Calculated properties

Compound; Space group; System; Theory; Remark; Result
orthorhombic Ba2AgPd3Zn4; No. 21; -; HSE06; -; density of states within about 0.2 eV of the Fermi level 0.424 states/eV per atom
trigonal Nb3TiC2Sn2; No. 156; -; HSE06; -; density of states within about 0.2 eV of the Fermi level 0.338 states/eV per atom
trigonal Zr2RhCu3Al2; No. 156; -; r2SCAN+SOC; -; density of states within about 0.2 eV of the Fermi level 0.538 states/eV per atom
CoAu7; I4/mmm; -; PBEsol; not the ground state; "density of states within about 0.2 eV of the Fermi level 0.739 states/eV per atom; spin polarisation near the Fermi level -58.79 %; largest spin moment on one atom 1.761 μB; magnetocrystalline anisotropy per volume (positive for an easy axis) -0.219 MJ/m³; orbital moment of the most magnetic element 0.064 μB"
TaWCo3; Cc; -; HSE06; -; density of states within about 0.2 eV of the Fermi level 0.465 states/eV per atom
ZnPbTi4N2; P-6m2; +1.6% biaxial strain in the (0001) plane; PBEsol; -; "density of states within about 0.2 eV of the Fermi level 0.586 states/eV per atom; energy relative to the unstrained cell 5.814 meV/atom; mean in-plane stress, positive in tension 4.330 GPa"
A15 Ta3Au; No. 223; -; HSE06; -; density of states within about 0.2 eV of the Fermi level 0.918 states/eV per atom
orthorhombic Ta3Rh5; No. 65; (010) in-plane biaxial strain of +2.4%; PBEsol; -; "density of states within about 0.2 eV of the Fermi level 0.895 states/eV per atom; energy relative to the unstrained cell 18.62 meV/atom; mean in-plane stress, positive in tension 7.794 GPa"
SrCuSn; P63/mmc; -; vdW-DF-C09; doubtful: it relaxed to a cell whose proportions differ from the given one's by over 8%; "density of states within about 0.2 eV of the Fermi level 0.874 states/eV per atom; shear modulus (Hill average) 24.00 GPa; Young's modulus (Hill average) 61.36 GPa; elastic constant C11 104.0 GPa; elastic constant C12 38.97 GPa; elastic constant C13 39.04 GPa"
tetragonal AlSc2CSn; No. 123; -; LAK; -; density of states within about 0.2 eV of the Fermi level 0.468 states/eV per atom
trigonal In2AgAu3Sn3; No. 156; +2.25% shear, axes [11-20] and [0001]; PBEsol; doubtful; density of states within about 0.2 eV of the Fermi level 0.299 states/eV per atom
hexagonal Zr2Sn; No. 194; -; OFR2; doubtful; density of states within about 0.2 eV of the Fermi level 0.352 states/eV per atom